Within r2SCAN, Ra$_2$LuReO$_6$ [Fm$\bar{3}$m] is found to have an average volume per atom of 15 Å^3/atom.
Within r2SCAN, Ti$_2$NiN [Cmcm] is found to have an average volume per atom of 12 Å^3/atom.
Within r2SCAN, Zr$_3$NiPd$_3$As$_4$ [Pm] is found to have an average volume per atom of 18 Å^3/atom.
ScZr5Au6 [Cm] was studied in r2SCAN, where its average volume per atom equals 20 Å^3/atom.